amorphous InGaZnO$_{4}$ with a low mass density of 5.24 g cm⁻³, Ga atom (bonded to 4 O; 3.69 Å from the defect) at an O vacancy holding two H (charge +2; as one H on metal and a hydroxyl; the missing O was bonded to 2 Ga and 2 Zn; nearest metals Ga at 1.8 Å, Ga at 1.9 Å, Zn at 2.6 Å, Zn at 3.4 Å and Zn at 3.6 Å)
functional: r2SCAN
remark: not checked against measurements; a learned potential made the glass; includes a lasting rearrangement of the glass; without the cell's charged background, about 0.2 eV higher per unit of positive charge; with the core hole its sign may differ
initial-state Ga 1s binding-energy shift (relative to its element's mean in the defect-free film): 0.02 eV
initial-state Ga 1s binding-energy shift (relative to the same atom without the defect): 0.08 eV